[r²SCAN] Hf5Ti2B2 (P21/m): volume per atom = 17.1 Å³ per atom
[derived from diffusion Monte Carlo on cohesion (with LDA's fixed nodes) and from the RPA on formation and cohesion (on r²SCAN's orbitals)] chalcopyrite MgN2Si: RPA underestimation of the cohesive energy = 0.19 eV per atom